When GeBi2SeTe3 (space group Imm2) is calculated with DFT-PBEsol (remark: doubtful: it includes the strain energy of another functional's geometry), the formation energy is -0.09 eV per atom.
We ran DFT-PBEsol on Ru2Ni (space group P-3m1) and found that its formation energy is 0.15 eV per atom.